{"compound": "Hg8Se3STe4", "space_group": "C2, No. 5", "method": "HSE", "remark": "doubtful: it includes the strain energy of another functional's geometry", "mixing enthalpy with respect to I-42d Hg2SeTe and I-42d Hg2STe [meV/atom]": 1.118}